DFT results

MgSr₂ (P4/mmm, tetragonal); r2SCAN; real dielectric function ε1(633 nm): -5.8; Im(ε) at 633 nm: 4.3
PtPd₃Ca₂Ge₄ (P4̄m2, tetragonal); r2SCAN; EFG Vzz (Ca): 0.59 ×10²¹ V/m²; (Vxx − Vyy)/Vzz at the Ca site: 0.40; abs(CQ) for Ca: 0.582 MHz; frequency of the uppermost Ca NQR line: 0.123 MHz
BeBaO₂ (P3₁21, trigonal); r2SCAN; valence-band separation Ev1 − Ev2: 0.02 eV
ZnCu₂SiTeS₃ (Cm, monoclinic); r2SCAN; compression modulus: 76 GPa
Bi2ScS4Br (C2/m); r²SCAN+rVV10; abs(CQ) for Sc: 6.53 MHz; frequency of the uppermost Sc NQR line: 1.29 MHz; EFG Vzz (Br): -17.3 ×10²¹ V/m²; (Vxx − Vyy)/Vzz at the Br site: 0.79; abs(CQ) for Br: 129 MHz; frequency of the uppermost Br NQR line: 70.9 MHz
CdCe₃Rb₃S₈ (R3̄m, rhombohedral); HSE06; computed smallest valence-to-conduction band separation at the same k-point: 1.09 eV
Ag6Ga5Al (C2/m); r2SCAN; bare Drude plasma energy: 8.11 eV; lowest principal unscreened plasma frequency: 6.99 eV; energy of the lowest plasmon mode: 10.76 eV; −ε′/ε″ (633 nm): 1.2; total solar absorptance of an opaque surface: 17 %; visible light transmittance of a 10 nm film: 20 %
Cu₂CsI₂Cl (P2₁/m, monoclinic); r²SCAN+rVV10; chlorine 3p occupation number per atom: 5.7; occupied Cl 3p band center relative to the valence band maximum: -3.59 eV
Au₃SiP₇ (P2₁/m, monoclinic); r2SCAN; average Bader charge of Au: -0.20 e; average Bader charge of Si: 1.26 e; average Bader charge of P: -0.09 e
SnMg (Pmmn, orthorhombic); r2SCAN; Mg–Sn nearest-neighbor distance: 3.01 angstrom
C3H7NO5 (P21/c); r²SCAN+rVV10 shifted to the HSE06 gap; static refractive index n(0): 1.59; electronic contribution to the dielectric constant: 2.53; real part of the complex refractive index at 589 nm: 1.60; long-wavelength refractive-index anisotropy: 0.170; birefringence Δn at 589 nm: 0.178; Abbe number: 59
CuSb₂F₁₂ (P1̄, triclinic); HSE06; maximum absolute site-projected moment within Cu spheres: 0.85 μB
Be₃Cs₄O₅ (C2/c, monoclinic); r²SCAN with spin–orbit coupling; VB spin splitting: 0.00 meV; linear-in-k valence-band spin-splitting parameter: 0.00 eV Å; magnitude of the conduction-band spin splitting: 0.00 meV; SOC-induced spin-splitting parameter α (conduction band): 0.00 eV Å
Ba4O3 (P-43m); HSE06; computed bandgap: 0.45 eV
Mg₆CuCaO₈ (P4/mmm, tetragonal); r²SCAN+U; average volume of calcium atoms by Bader partitioning: 9.5 Å³; average volume of copper atoms by Bader partitioning: 9.2 Å³; average volume of magnesium atoms by Bader partitioning: 4.7 Å³; average volume of oxygen atoms by Bader partitioning: 14.1 Å³
Y2AgAu3 (P4mm); r2SCAN; imaginary part of the interband dielectric function at 3 eV: 12; imaginary part of the interband dielectric function at 5 eV: 7.2